Computed values

- gas-phase ion-pair formation e⁻ + HfF4(thf) → HfF3(thf)⁺ + F⁻ + e⁻, thf: tetrahydrofuran: B2GP-PLYP-D3(BJ)//ωB97X-D3(BJ) (remark: not checked against measurements) thermodynamic threshold energy at 0 K 8.96 eV